DFT results

[LDA] 2H-WSe2, bismuth dopant on a tungsten site (BiW), substituted fraction x = 1/8 (remark: doubtful: it includes the strain energy of another functional's geometry): substitution energy E_sub = 5.20 eV